Simulation summary

crystal & space group & system & functional & remark & top zone-centre optical mode [cm⁻¹] \\
\hline
Pb3SnS4 & R-3m & +2.4% biaxial strain in the (0001) plane & DFT (LDA) & without LO-TO splitting & 230 \\